AlN (#223) / r2SCAN meta-GGA / shear modulus μ: 81 GPa / E-modulus: 211 GPa [measured: AlN (P63mc): shear modulus = 127 GPa (typical polycrystalline ceramic, density 3.23 g/cm3); AlN (hexagonal, P63mc): Young's modulus = 308 GPa (ceramic)]
Ir3Sm3O11 (#201) / r2SCAN meta-GGA / shear modulus μ: 62 GPa / E-modulus: 166 GPa
MnAlO4H (#6) / r2SCAN meta-GGA / shear modulus μ: 148 GPa / E-modulus: 356 GPa
In2Ir (#225) / r2SCAN meta-GGA / shear modulus μ: 35 GPa / E-modulus: 96 GPa
ordered Mg0.5Hg0.5Se (#122) / r2SCAN+rVV10 / shear modulus μ: 15 GPa / E-modulus: 40 GPa
monoclinic wolframite-type CuWO4 (P2/c) / r2SCAN+U+rVV10 / shear modulus μ: 61 GPa / E-modulus: 163 GPa
Au6Cs5 (#123) / r2SCAN meta-GGA / shear modulus μ: 10 GPa / E-modulus: 25 GPa
NiTaB (#63) / r2SCAN meta-GGA / shear modulus μ: 165 GPa / E-modulus: 412 GPa
PdNi4Co3 (#166) / r2SCAN meta-GGA / shear modulus μ: 98 GPa / E-modulus: 253 GPa
La2FeSi4 (Amm2) / r2SCAN meta-GGA / shear modulus μ: 45 GPa / E-modulus: 114 GPa
GaRu4Fe3 (#229) / r2SCAN meta-GGA / shear modulus μ: 117 GPa / E-modulus: 301 GPa
Sr2MnCO3F5 (#14) / r2SCAN+U / shear modulus μ: 24 GPa / E-modulus: 63 GPa
As2PoSe2 (#166) / r2SCAN+D4 / shear modulus μ: 19 GPa / E-modulus: 48 GPa
Fe2ScP (#225) / r2SCAN meta-GGA / shear modulus μ: 110 GPa / E-modulus: 282 GPa
Sn2Pb (#12) / r2SCAN meta-GGA / shear modulus μ: 18 GPa / E-modulus: 47 GPa
Rh2BiO6 (#58) / r2SCAN meta-GGA / shear modulus μ: 82 GPa / E-modulus: 212 GPa